{"compound": "MgV4AlC2", "space_group": "P-6m2", "method": "vdW-DF-C09", "density of states within about 0.2 eV of the Fermi level [states/eV per atom]": 0.594}
{"compound": "C15 Cr₂Nb", "space_group": "Fd-3m", "system": "+1.5% biaxial strain in the (001) plane", "method": "BEEF-vdW", "density of states within about 0.2 eV of the Fermi level [states/eV per atom]": 1.172, "energy relative to the unstrained cell [meV/atom]": 4.011, "mean in-plane stress, positive in tension [GPa]": 3.058}
{"compound": "LaTi2Zn4", "space_group": "I4/mmm", "method": "HISS", "density of states within about 0.2 eV of the Fermi level [states/eV per atom]": 0.484}
{"compound": "orthorhombic yttrium diboride (YB₂)", "space_group": "Cmcm", "method": "HSE12+SOC", "density of states within about 0.2 eV of the Fermi level [states/eV per atom]": 0.248}